Crystal; System; Functional; Cyclic adsorption capacity [mmol/g]; Desorption percentage [%]
SiO2 of zeolite framework type ATO at a temperature of 330 K and a pressure of 4 bar; 20% Xe in Kr, desorption at 0.02 bar; PBE-D4; 0.292; 24.3